{"compound": "FeB-type YPt", "space_group": "Pnma", "system": "(210) surface", "method": "DFT-r2SCAN", "remark": "on (210), next to Y", "barrier to splitting adsorbed H2 in r2SCAN [eV]": 0.14, "barrier to splitting gaseous H2 in r2SCAN [eV]": 0.006, "transition-state energy for splitting H2 in r2SCAN [eV]": 0.01}
{"compound": "AgBi5Nb4O18", "space_group": "Cm", "method": "DD-r2SCANH with spin-orbit coupling", "excess of the least direct gap over the band gap by DD-r2SCANH [eV]": 0.20}
{"compound": "Li4La3Au4", "space_group": "Immm", "method": "DFT-r2SCAN", "bulk modulus [GPa]": 52}
{"compound": "PtPb4", "space_group": "Ccce", "method": "DFT-r2SCAN", "shear modulus [GPa]": 15, "Young's modulus [GPa]": 42}